r2SCAN+rVV10 gives the reaction CH2CH(CH3)2* → H* + CH2C(CH3)2(g) (β-hydride elimination; the group's β H atom goes to the Si atom that bore the alkyl) at the two atoms of one dimer (Si-CH2CH(CH3)2 and Si-H) on otherwise H-covered Si(001)-2×1 (2.36 nm² cell) (remark: its k-points omit Γ, so the gap may be too wide) a highest occupied level of the slab (before the step, relative to vacuum) of -5.26 eV, a lowest unoccupied level of the slab (before the step, relative to vacuum) of -3.29 eV and a highest occupied level of the slab (after the step, with any gaseous product gone, relative to vacuum) of -5.38 eV.

r2SCAN+rVV10 predicts that the etch step (*N)2(*NH)Si(SH) + HF(g) → (*N)2SiF(SH) + *NH2 (HF breaking the Si-N back bond (to *NH)) on (0001) face of beta-Si₃N₄ carrying 6.0 NH₂ and 6.0 NH groups per square nanometer (simulation cell of 1.50 nm²) has a highest occupied level of the slab (before the step, relative to vacuum) of -4.55 eV, a lowest unoccupied level of the slab (before the step, relative to vacuum) of -0.64 eV and a change in the cell's outward dipole (with the products adsorbed, from the surface before the step) of -0.24 e Å.

r2SCAN+rVV10 gives the etch step (*O)3SiCl + Cl2(g) → (*O)2SiCl2 + *OCl (Cl2 breaking the Si-O back bond) on OH-functionalized amorphous SiO₂ at 4.1 OH/nm² (scission of the 1.64 Å bond at the Si with starting bonds Si-O 1.61, 1.63, 1.64 Å and Si-Cl 2.01 Å, in-plane cell area 1.45 nm²) (remark: one patch of a glass that a learned potential made; one site of one small amorphous model; the surface is metastable, as it has a lower form) a highest occupied level of the slab (before the step, relative to vacuum) of -7.85 eV, a lowest unoccupied level of the slab (before the step, relative to vacuum) of -1.73 eV and a change in the cell's outward dipole (with the products adsorbed, from the surface before the step) of 0.03 e Å.

r2SCAN+rVV10 predicts that the etch step *Ga + *NH2 + HCl(g) → *Ga-Cl + NH3(g) (HCl turning NH2 into NH3; once the site has reacted with 2 HCl) on bare GaN(10-10) (0.99 nm² cell) has a highest occupied level of the slab (before the step, relative to vacuum) of -6.67 eV, a lowest unoccupied level of the slab (before the step, relative to vacuum) of -4.63 eV, a highest occupied level of the slab (after the step, with any gaseous product gone, relative to vacuum) of -7.06 eV and a lowest unoccupied level of the slab (after the step, with any gaseous product gone, relative to vacuum) of -5.02 eV.